Calculations on an In atom (bonded to 6 O and 1 H; to 6 O without the defect; 1.93 Å from the defect) at interstitial H (charge -1; as H on metal; nearest metals Zn at 1.7 Å, In at 1.9 Å, Zn at 2.4 Å, In at 3.1 Å and Ga at 3.5 Å) in amorphous InGaZnO4 with r²SCAN (remark: such values missed their lab check, which had only other elements; a learned potential made the glass; usually not the lowest form at this charge) yield a QCC C_Q for In-115 of 158 MHz and a ηQ of 0.26.